DFT results

[HSE06] Tl5Br3I2 [C2/m], neutral vacant bromine site (Va_Br) (6-fold site), 30-atom simulation cell: calculated largest gap near EF = 1.979 eV, net spin magnetic moment per cell = 1 μ_B, maximum site-projected spin moment = 0.037 μ_B